DFT results

Al₆N₂P₃As (No. 8) by r2SCAN meta-GGA -> formation energy -0.79 eV atom⁻¹